| formula | case | theory | remark | result |
|---|---|---|---|---|
| nickel at the symmetric [1-10] tilt boundary Σ3 (112) of fcc rhodium | substitutional solute on the Rh site, 1.41 atoms nm⁻² | r²SCAN | the functionals differ on the solute's moment | magnetic moment of the Ni solute 0.65 μB |
| GaN(10-10) terminated by one OH per top Ga and one H per top N, after OH→Cl substitution of 4.1 per nm² | surface area of 0.99 nm² per cell | r2SCAN+rVV10 | - | shift of the vacuum level from the unmodified surface (against the potential deep in the slab) 0.94 eV |
| amorphous In-Ga-Zn oxide (In:Ga:Zn = 4:1:1) | O atom (of a hydroxyl; neighbours In at 2.23 Å (which has 5 O), In at 2.24 Å (6 O), In at 2.27 Å (6 O); H at 0.987 Å; 0.99 Å from the defect) at two interstitial H from a split H2 (charge 0; as one H on metal and a hydroxyl; the metals nearest to either H are In at 1.8 Å, In at 2.6 Å, In at 2.6 Å, In at 2.6 Å and In at 2.7 Å) | r²SCAN | such values missed their lab check; a learned potential made the glass | quadrupole coupling C_Q of ¹⁷O -4.67 MHz; field-gradient asymmetry η 0.59 |
| otherwise H-covered Ge(001)-2×1 | reaction PCl3(g) → PCl2* + Cl* (dissociative adsorption) at the two atoms of one dimer (bare Ge and bare Ge), 2.56 nm² cell | r2SCAN+rVV10 | - | zero-point correction to the activation barrier (from the adsorbed state) -0.03 eV; zero-point correction to the transition-state energy (relative to the separated reactants) 0.00 eV; zero-point correction to the adsorption energy before reaction 0.03 eV; zero-point correction to the reaction energy (from the separated reactants to the product) 0.03 eV |